Q: What does r2SCAN give for As2 Be1 Cs4 (R-3m, no. 166)?
A: The harmonic mean of the directional hole effective masses is 1.304 m_0.

Q: What does PBEsol give for Al3 As1 Ga1 Sb3 (Pmm2, no. 25)?
A: The harmonic mean of the directional hole effective masses is 0.137 m_0, the G_VRH is 31.34 GPa, the polycrystalline Young's modulus (Hill) is 79.34 GPa, the max. Γ phonon freq. (computed cell) is 341.4 cm^-1, the alloy formation enthalpy from the Pmm2 parent compounds Ga4AsSb3 and Al4AsSb3 is 10.96 meV per atom and the ν_VRH is 0.266.

Q: What does r2SCAN+D4 give for K2MgCl2I2 (I4/mmm)?
A: The harmonic mean of the directional hole effective masses is 1.113 m_0.

Q: What does HSE06 give for MoW3N8 (P-6m2)?
A: The harmonic mean of the directional hole effective masses is 0.386 m_0, the G_VRH is 253.6 GPa, the polycrystalline Young's modulus (Hill) is 625.8 GPa, the C11 is 638.1 GPa, the C12 is 202.5 GPa and the C13 is 211.6 GPa.

Q: What does LDA give for Sn2HfSiO8 (C2/m)?
A: The harmonic mean of the directional hole effective masses is 1.675 m_0.

Task: estimate the r2SCAN result for As1 Br2 Cl4 Cs2 Na1 (I4/mmm, no. 139).
Answer: harmonic mean of the directional hole effective masses 2.384 m_0 and max. Γ phonon freq. (computed cell) 254.8 cm^-1

Task: estimate the r2SCAN result for aluminum monoxycarbide (Al2CO) (I-42d, no. 122).
Answer: harmonic mean of the directional hole effective masses 1.310 m_0

Q: What does PBEsol give for Be2 Br5 Cl1 Cs2 (Cm, no. 8)?
A: The harmonic mean of the directional hole effective masses is 3.139 m_0, the G_VRH is 4.21 GPa, the polycrystalline Young's modulus (Hill) is 10.98 GPa, the max. Γ phonon freq. (computed cell) is 566.0 cm^-1, the alloy formation enthalpy from the C2/m parent compounds CsBeCl3 and CsBeBr3 is -2.639 meV per atom and the ν_VRH is 0.303.

Task: estimate the mBJ result for Mg5 S1 Se4 (Immm, no. 71).
Answer: harmonic mean of the directional hole effective masses 0.669 m_0

Q: What does vdW-DF2 give for O8 Sb2 Sr3 (R-3m, no. 166) (remark: doubtful)?
A: The harmonic mean of the directional hole effective masses is 2.603 m_0.

Q: What does mBJ give for Mg6GeO8 (Fm-3m)?
A: The harmonic mean of the directional hole effective masses is 1.460 m_0.

Task: estimate the PBEsol result for Ca2In2I5Cl (Amm2).
Answer: harmonic mean of the directional hole effective masses 1.438 m_0, G_VRH 9.52 GPa, polycrystalline Young's modulus (Hill) 24.64 GPa, max. Γ phonon freq. (computed cell) 234.4 cm^-1, alloy formation enthalpy from the Cmcm parent compounds CaInCl3 and CaInI3 -6.218 meV per atom and ν_VRH 0.294